Ba2Sr2P2O (space group I4/mmm) (-1% biaxial strain in the (001) plane) was studied in evGW0@r²SCAN, where its theoretical smallest direct gap equals 1.393 eV.
Within DFT-LDA, InAl5AsSb5 (space group P3m1) ((11-20) in-plane biaxial strain of -1.5%) is found to have a theoretical smallest direct gap of 0.506 eV.